Calculated properties

[r2SCAN] Sr2Ni2ZrS5 [C2/m], T/K = 300: median free path of the heat carriers = 14 nm, v_median of heat-carrying phonons = 2.3 km s⁻¹, κ-weighted median phonon relaxation time = 5.6 ps